When H2 adsorbed on amorphous HfO2 with 6.7 OH per nm², carrying the product of O-H* + Ru(cymene)(chd) → O-Ru(cymene)(chd·H)* (1.19 nm² cell, gas at 10 Pa) is calculated with transition-state theory on HSE06-D3(BJ)//r2SCAN+rVV10 (remark: not checked against measurements; one patch of a glass that a learned potential made), the log10 of the equilibrium fractional coverage by the intact molecule, ignoring reactions (250 °C) is -7.7.

When bis(cyclopentadienyl)dimethylhafnium adsorbed on a full inhibitor layer of butanethiol (bound by BuSH → C4H9S* + ½ H2; 5.7 per nm²) on bare (0001) face of ruthenium (1.57 nm² cell, gas at 10 Pa) is calculated with transition-state theory on rev-vdW-DF2//r2SCAN+rVV10 (remark: not checked against measurements; with estimated vibrations), the log10 of the equilibrium fractional coverage by the intact molecule, ignoring reactions (250 °C) is -10.1.

When MoO2Cl2 adsorbed on a full inhibitor layer of benzoic acid (bound by PhCOOH + OH* → C7H5O2* + H2O; 3.4 per nm²) on non-crystalline SiO2 with 4.1 surface OH groups per square nanometer (1.45 nm² cell, gas at 10 Pa) is calculated with transition-state theory on optB88-vdW//r2SCAN+rVV10 (remark: not checked against measurements; one patch of a glass that a learned potential made; the slab has a lower form; with estimated vibrations), the log10 of the equilibrium fractional coverage by the intact molecule, ignoring reactions (400 °C) is -9.1.

We ran transition-state theory on optB88-vdW//r2SCAN+rVV10 on methoxo(methyl)bis(methylcyclopentadienyl)hafnium adsorbed on a full inhibitor layer of butanethiol (bound by BuSH → C4H9S* + ½ H2; 6.1 per nm²) on bare W(110) (1.48 nm² cell, gas at 10 Pa) (remark: not checked against measurements; with estimated vibrations) and found that its log10 of the equilibrium fractional coverage by the intact molecule, ignoring reactions (250 °C) is -8.4.

When dicobalt hexacarbonyl tert-butylacetylene adsorbed on a full inhibitor layer of aniline (bound by aniline → C6H6N* + ½ H2; 5.4 per nm²) on bare Cu(111) (1.48 nm² cell, gas at 10 Pa) is calculated with transition-state theory on optB88-vdW//r2SCAN+rVV10 (remark: not checked against measurements; with estimated vibrations), the log10 of the equilibrium fractional coverage by the intact molecule, ignoring reactions (250 °C) is -7.4.

We ran transition-state theory on rev-vdW-DF2//r2SCAN+rVV10 on WOCl4 adsorbed on a full inhibitor layer of aniline (bound by aniline → C6H6N* + ½ H2; 4.5 per nm²), less one molecule per cell, on bare TiN(100) (1.78 nm² cell, gas at 10 Pa) (remark: not checked against measurements; with estimated vibrations) and found that its log10 of the equilibrium fractional coverage by the intact molecule, ignoring reactions (400 °C) is 0.0.

We ran transition-state theory on ωB97M-V//r2SCAN+rVV10 on H2 adsorbed on amorphous Ta2O5 with 4.7 OH per square nanometre, following O-H* + MoOF4 → O-MoOF3* + HF (1.27 nm² cell, gas at 10 Pa) (remark: not checked against measurements; one patch of a glass that a learned potential made; the precursor's own reaction is doubtful; the slab has a lower form) and found that its log10 of the equilibrium fractional coverage by the intact molecule, ignoring reactions (250 °C) is -7.0.